Simulation summary

hydroxyl-covered β-Ga₂O₃(010) slab with 5.8 terminal and 5.8 bridging OH per nm² of surface, surface Ga atom (bonded to 4 O, and to N of the adsorbate; 1.9 Å below the adsorbate-free surface's top heavy atom) beside the adsorbed product of the step OH* + NH3 → NH2* + H2O, adsorbed at an areal density of 0.73/nm² by HSE06 ΔSCF on r²SCAN+rVV10 geometries (remark: its lab check passed, but had no case like this; the product may have lower forms) => gallium 2p3/2 core-electron binding energy shift (ΔCEBE) from the same level in the substrate 0.01 eV